Calculated properties

## SeTe₃VW in P3m1, trigonal
rev-vdW-DF2 results
volume: 24.0 Å³/atom